Computed values

At the DFT-HSE06 level, YLa3O6 (R-3) shows a net spin moment of 0.00 μB/atom. According to DFT-r2SCAN, the (110) surface of HgS (C2/c) has a surface energy σ of 0.16 J m⁻². At the DFT-r2SCAN level, NiFe2Si6 (Immm) shows a net spin moment of 0.00 μB/atom. At the DFT-r2SCAN level, Ge3AsP3 (Pnma) (temperature: 300) shows a max. principal κ_L (300 K, BTE, r2SCAN) of 37.99 W/(m·K), a direction-averaged phonon thermal conductivity of the isotopically pure crystal at 300 K from the Boltzmann transport equation with r2SCAN of 18.46 W/(m·K), a relative weight of four-phonon processes in the scattering of heat-conducting phonons at 300 K (r2SCAN Boltzmann transport) of 8.2 %, a phonon mean free path at 50% cumulative lattice thermal conductivity at 300 K (BTE, r2SCAN) of 110.3 nm, a lattice thermal conductivity along the a axis at 300 K from the Boltzmann transport equation with r2SCAN of 3.37 W/(m·K) and a κ_ph(300 K) parallel to b from the Peierls–Boltzmann equation at the r²SCAN level of 8.21 W/(m·K). At the linear response in r2SCAN level, Ti3NbN4 (R3m) shows a λ of 0.53. According to DFT-PBEsol, PtYSbO6 (P312) has an incompressibility of 160 GPa. According to a fit to the RPA's screening (on r2SCAN's bands), Al2MgSiF12 (R-3) has a range-separation parameter of 1.50 Å⁻¹. At the DFT-r2SCAN level, Pd4LiO5 (P42/mmc) shows a formation energy of -0.77 eV per atom. At the DFT-r2SCAN level, Ti2LaCaO5N (Pc) shows a theoretical density of 5.19 g/cm3, a signed distance to the hull of all other phases (positive above) of 16 meV atom⁻¹ and a cohesive energy of 6.65 eV per atom. According to DFT-r2SCAN, Ni8Mg3Dy (R3m) has a theoretical density of 7.31 g/cm3, a signed distance to the hull of all other phases (positive above) of 14 meV atom⁻¹ and a DOS(E_F) of 1.00 per eV per atom. At the phonons at Γ and the response to a field (r2SCAN) level, In2GeS (I-42d) (temperature: 900, bands: hse06, carriers: holes, doping: 19) shows a total (electronic + ionic) dielectric constant passed to AMSET of 17.4 and an effective polar-mode energy E_po of 31 meV. At the DFT-r2SCAN level, Zr3ScN4 (Pm-3m) shows a mean atomic volume of 11.9 Å³ per atom. According to DFT-r2SCAN, ZnNi4O6 (Cmcm) has a visible light transmission (VLT) at 10 nm film thickness of 51 %, a −ε_1/ε_2 at 633 nm of 0.00, a reflectance (633 nm) of 25 %, a difference in reflectivity between polarization directions at a wavelength of 633 nm of 7 points, a ⟨ε_2^inter⟩ (λ = 800–2500 nm) of 12.7 and a spectrally averaged (700–1350 nm) volume-normalised absorption of a small nanosphere in water of 9.8 μm² per μm³. At the rev-vdW-DF2 level, BeMgNF (R-3m) shows a theoretical density of 3.01 g/cm3 and a signed distance to the hull of all other phases (positive above) of 64 meV atom⁻¹. At the DFT-HSE06 level, Sr2LaAlO5 (P21/c) shows a computed E_g of 5.75 eV. According to DFT-r2SCAN, the Sc3SiTe2 (01-12) surface (P-3m1) has a WF of 3.60 eV. At the DFT-r2SCAN level, Hf3CeO8 (P-1) shows a max. principal κ_L (300 K, BTE, r2SCAN) of 3.74 W/(m·K). According to r2SCAN+rVV10, NiRhIn2 (Fm-3m) has a formation energy of -0.30 eV per atom. According to r2SCAN+rVV10, HgBeTe2 (I-42d) has an incompressibility of 52 GPa. According to HSEsol, Al4BeTe7 (P21) has a computed direct band gap of 2.08 eV, a computed band gap including spin-orbit coupling of 1.80 eV, a theoretical density of 4.76 g/cm3 and a signed distance to the hull of all other phases (positive above) of 16 meV atom⁻¹. According to r2SCAN+U with independent particles and HSE06's gap, where absorption reaches 1 per μm, PdMnO4 (Fdd2) (gap: HSE06, wavelength: 193, thickness: 500) (remark: by direct transitions alone, 0.32 eV above the indirect gap) has an optical absorption edge taken at α = 1 μm⁻¹ of 1.92 eV. At the DFT-r2SCAN level, Pd4Rh4Ge (I4/mmm) shows a mean atomic volume of 14.3 Å³ per atom. At the DFT-r2SCAN level, the Sc14LiNa6As7S14 (12-35) surface (R-3) (remark: may be polar) shows a surface energy σ of 0.71 J m⁻². According to DFT-r2SCAN, Sc2GaN3 (Cmc21) has a rigidity modulus of 66 GPa and an E of 174 GPa.